Calculated properties

rev-vdW-DF2 predicts that a bilayer of GaSe-type Ga2SeTe (Se-Ga-Ga-Te from the bottom) on ZrSe2 sliding from AbC AccA to AbC BaaB stacking (sites lettered from the bottom, anions in capitals, strained to a common lattice) (remark: not checked against measurements) has a lattice constant of 3.856 Å.
RPBE//rev-vdW-DF2 predicts that CH3C(O)CHC(CH2)O(ads) → CH2C(O)CHC(CH2)O(ads) + H(ads) on the Ir(100) surface (remark: not checked against measurements) has a reaction energy (each species adsorbed separately) of -0.36 eV.
r2SCAN+rVV10 gives S replacing O near the interface of amorphous HfO2 on a single MoS2 layer (1.4 Å into the amorphous HfO2 from interface 2, at a site bonded to 4 Hf) (remark: one site in one model; a metastable level in HSE06; includes a wider rearrangement of the stack; not converged with the cell's size; the same calculation in HSE06 missed its lab check) a transition level above valence band of monolayer MoS2 (+2/+1) of 1.44 eV.
r2SCAN gives ZnSe (F-43m) with Al on 3.12% of the Zn sites (6.9×10²⁰ cm⁻³) (periodic array of neutral dopants, at the undoped r2SCAN lattice, no spin-orbit coupling) (remark: not checked against measurements) a Fermi level above the conduction band edge (undoped host with as many electrons in rigid bands) of 1.164 eV and a density of states at the Fermi level (undoped host with as many electrons in rigid bands) of 1.9e+21 per eV per cm³.
r2SCAN predicts that a Ga atom (bonded to 4 O; 2.67 Å from the defect) at an O vacancy holding two H (charge 0; as two H on metals; the missing O was bonded to 2 Ga and 1 Zn; nearest metals Ga at 1.7 Å, Ga at 1.9 Å, Zn at 2.0 Å, Ga at 3.0 Å and Ga at 3.2 Å) in amorphous Ga-Zn oxide (Ga:Zn = 5:1) (remark: not checked against measurements; a learned potential made the glass; with the core hole its sign may differ) has an initial-state Ga 1s binding-energy shift (relative to its element's mean in the defect-free film) of 0.02 eV and an initial-state Ga 1s binding-energy shift (relative to the same atom without the defect) of -0.23 eV.
rev-vdW-DF2//r2SCAN+rVV10 predicts that the reaction AsH2* → AsH* + H* (decomposition of an adsorbed fragment; the group's H moves to a surface P atom that is three or more bonds from its site, and its As atom bonds to a surface P atom that is three or more bonds from its site) at two bonded surface atoms (Ga-AsH2 and P-H) on GaP(110), otherwise clean (1.25 nm² cell) (remark: r2SCAN+rVV10 missed its lab check on barriers; the saddle may be that of another motion) has an activation barrier of 1.35 eV and a reverse barrier of 0.09 eV.
PBEsol predicts that randomly distributed C interstitials in cubic CoAl (cobalt aluminide) (Pm-3m) (2.8 per 100 lattice sites, begun with parallel moments) has a shortest distance from C to the nearest C of 3.46 Å, a shortest distance from C to the nearest Al of 2.03 Å, a shortest distance from C to the nearest Co of 1.70 Å, a shortest distance from Al to the nearest Al of 2.71 Å, a shortest distance from Al to the nearest Co of 2.33 Å and a shortest distance from Co to the nearest Co of 2.60 Å.
rev-vdW-DF2 gives atomic N adsorbed on Ru(0001) precovered with 1.9 (Cp) per nm² (1.59 nm² cell) (remark: this method missed its lab check on clean surfaces) a formation energy (against NH3(g) and H2(g)) of -0.34 eV.